Calculated properties

[HSE06] 4H-silicon carbide (space group P63mc, No. 186), P-on-C substitution complexed with a C-site vacancy, charge-state-specific ground-state geometry (remark: not checked against measurements): lowest principal value of the elastic dipole (positive if it expands the crystal) (charge -1, Fermi level at the valence band top) = -4.8 eV, middle principal value of the elastic dipole (positive if it expands the crystal) (charge -1, Fermi level at the valence band top) = 19.4 eV, highest principal value of the elastic dipole (positive if it expands the crystal) (charge -1, Fermi level at the valence band top) = 29.6 eV
[DD-r2SCAN] wurtzite GaN (space group P63mc), B on Ga's site next to interstitial N, in its lowest form at each charge (remark: not checked against measurements): lowest principal value of the elastic dipole (positive if it expands the crystal) (charge 0) = -10.4 eV, middle principal value of the elastic dipole (positive if it expands the crystal) (charge 0) = -7.6 eV, highest principal value of the elastic dipole (positive if it expands the crystal) (charge 0) = 12.2 eV
[DD-r2SCAN] diamond cubic Si (space group Fd-3m), N on Si's site next to interstitial C, in its lowest form at each charge: lowest principal value of the elastic dipole (positive if it expands the crystal) (charge 0) = -23.9 eV, middle principal value of the elastic dipole (positive if it expands the crystal) (charge 0) = -12.2 eV, highest principal value of the elastic dipole (positive if it expands the crystal) (charge 0) = -1.4 eV
[HSE06] 2H-aluminum nitride, Mo-on-Al substitution, charge-state-specific ground-state geometry (remark: not checked against measurements): lowest principal value of the elastic dipole (positive if it expands the crystal) (charge +1, Fermi level at the valence band top) = 5.9 eV, middle principal value of the elastic dipole (positive if it expands the crystal) (charge +1, Fermi level at the valence band top) = 5.9 eV, highest principal value of the elastic dipole (positive if it expands the crystal) (charge +1, Fermi level at the valence band top) = 8.2 eV